First-principles data

bilayer of WSSe (S-W-Se from the bottom) on MoSSe (S-Mo-Se from the bottom) sliding from AbA BaB to AbA CbC stacking, anion positions in capital letters, lowest plane first, strained to remove the lattice mismatch / r2SCAN+rVV10 (remark: not checked against measurements) / switchable 2D polarisation (half the magnitude of the change in vertical dipole per unit area): 0.071 pC/m / binding energy between AbA BaB-stacked layers: 21.80 meV/Å² / sliding barrier Eb from the AbA BaB state: 22.90 meV per unit cell / area-normalized sliding barrier from the AbA BaB state: 2.525 meV/Å² / sliding barrier ΔE from the AbA CbC state: 4.49 meV per unit cell / maximum lateral restoring force per unit area for interlayer sliding out of AbA BaB stacking: 548 MPa